formula  space group  theory  C44 [GPa]  VRH Poisson's ratio
Ca3Mg4  P63/m  MEAM (force field)  6.02  0.407